First-principles data

According to DFT-HSE06, Al2PAs [R3m, #160] (-1% biaxial strain in the (0001) plane ({111} of the parent cubic lattice)) has a computed largest spacing between adjacent energy levels near the Fermi level of 1.953 eV and a computed E_LUMO − E_HOMO of 1.953 eV.